DFT results

With DFT (r2SCAN), we obtain for substitutional Mn (Si site) at the (101) twin boundary of NiSi in the MnP structure (boundary loaded with 0.99 solute atoms per nm²) (remark: a lower structure may exist) a shortest Mn–Ni interatomic distance of 2.44 Å, a shortest Mn–Si interatomic distance of 2.71 Å, a net Bader charge of the Mn solute atom of 0.83 e, a GB expansion along the plane normal, referenced to the clean GB of 0.02 Å and a m_Mn, magnetic moment of the Mn solute of 3.93 μB.
With PBE0-D3(BJ)/SMD//B3LYP-D4 with 12 explicit outer waters, we obtain for the reaction of [Co(H2O)6]²⁺ with C8H4O4²⁻ in water to give [Co(C8H4O4)(H2O)5] and H2O (ligand, in any protonation state: phthalate) (remark: the same calculation in ωB97M-V/SMD missed its lab check; the method's mean absolute error on like measurements is 3.3 log units) a lg K for complex formation at 25 °C of 4.1.